Simulation summary

NaAuC2(110) surface (P4/mmm), 13.1 Å film by LDA → electron affinity χ 4.6 eV
LiScTl2F6 (Fm-3m), neutral Sc vacancy, 40-atom cell by GGA-PBEsol → total spin magnetic moment of the cell 1 μ_B, maximum atom-resolved spin moment 0.223 μ_B
SrCu12 (C2/m), v_Cu^× defect (10-fold site), 26-atom cell, Cu-rich by GGA-PBEsol → defect formation enthalpy ΔHf 1.2 eV
Ca2Au2PSb (P3m1), Bi_Sb defect, 1 in 9 by rev-vdW-DF2 (remark: doubtful) → mean density of states in a window of roughly ±0.4 eV centred on EF 0.271 states/eV per atom
In4Ga4As7Sb (Pm), Pb_In defect (site 4 of 4), 1 in 8 by r²SCAN → unit-cell edge length a 7.304 Å, lattice parameter b 4.214 Å, lattice parameter c 13.90 Å, average of the 4 shortest interatomic distances from the doping site 2.762 Å, per-atom volume change ΔV/V0 1.359 %
Ti4Co3Pd (R-3m) by PBEsol+DMFT → maximum long-time d-shell magnetic moment in the paramagnetic phase 0.480 μ_B, largest unscreened (instantaneous) d-shell local moment 1.642 μ_B
Al4PAsSb2 (P3m1), Ga substituting for Al (next to 1 As and 3 Sb), 1 in 36 by r²SCAN → substitution energy E_sub 0.1 eV
MgMnSi (P4/nmm), (100) surface, 7.6 Å film by GGA-PBEsol → surface energy 1.8 J/m^2
ZrRhAu (I4mm) by PET-OMAD-S (machine-learned potential) → bulk modulus B 163 GPa
AgSn(110) surface (I4/m), 15.0 Å film by LDA → mean density of states in a window of roughly ±0.2 eV centred on EF 0.387 states/eV per atom
Ga4PAs2Sb (Pm), neutral Sb-on-As antisite (site 1 of 2), 32-atom cell, from the pure elements by r2SCAN+rVV10 (remark: doubtful: it includes the strain energy of another functional's geometry) → defect formation enthalpy ΔHf 0.6 eV
FePd2Cu, (100) film, about 8 Å thick ({110} on the underlying tetragonal axes) by HISS (remark: doubtful: the cells may be in different spin or electronic states, so their differences needn't come from the stated change) → total magnetic moment per atom 1.0 μB/atom
Mg4IrPtIn2(11-20) surface (P-6m2), 4.6 Å film by r²SCAN (remark: doubtful) → mean density of states in a window of roughly ±0.2 eV centred on EF 0.418 states/eV per atom
Np2AsP (P4/mmm) by HSE → mean density of states in a window of roughly ±0.4 eV centred on EF 0.622 states/eV per atom, spin polarization P close to the Fermi level 79.89 %, maximum atom-resolved spin moment 3.616 μ_B
Be2Zn4SeTe5 (Cm), neutral Se-on-Te antisite (site 2 of 5), 36-atom cell, from the pure elements by GGA-PBEsol → defect formation enthalpy ΔHf -0.6 eV
BaSnNb2O8(100) surface (C2/m), 4.5 Å film by vdW-DF3-opt2 (remark: doubtful: it includes the strain energy of another functional's geometry) → surface energy 1.5 J/m^2
rock-salt HfN (Fm-3m) by HSE → mean density of states in a window of roughly ±0.4 eV centred on EF 0.249 states/eV per atom
Co4AgSe8 (F-43m) by PET-OMat-S (machine-learned potential) → cell volume per atom 20 Å^3/atom
CaMg5Sn6, (010) slab, about 14 Å thick ({110} on the underlying tetragonal axes) by WC (remark: doubtful) → mean density of states in a window of roughly ±0.2 eV centred on EF 0.442 states/eV per atom
YCuZn (P31m), Li_Zn defect, 1 in 9 by HSE → mean density of states in a window of roughly ±0.4 eV centred on EF 0.588 states/eV per atom
NaAlSe2 (I-42d) by r²SCAN → bulk modulus B 32 GPa
CrSbS3 (Pnma), (001) surface, 12.5 Å film by LDA → maximum atom-resolved spin moment 3.273 μ_B
Ba2ZrTiO6 (P4mm), v_O^× defect (next to 1 Ti and 1 Zr), 30-atom cell by DD-PBE0 (remark: doubtful) → total spin magnetic moment of the cell 2 μ_B
KBiSTe(11-20) surface (R3m), 6.4 Å film by LDA → electron affinity χ 3.4 eV